Computed values

With PBEsol ΔSCF on r2SCAN+rVV10 geometries, we obtain for a surface Ir atom (bonded to O and 9 Ir, and to C of the adsorbate; 1.0 Å below the adsorbate-free surface's top heavy atom) beside intact adsorbed COS on p(2×2)-O/Ir(111) (0.25 ML, fcc hollow) (coverage = 0.98/nm2) (remark: its lab check passed, but had no case like this; at best metastable, as a reacted form is lower) an Ir 4f7/2 core-electron binding energy (CEBE) from EF on a scale anchored to one measured line of 60.80 eV and an Ir 4f7/2 core-level shift with respect to the substrate line of -0.01 eV.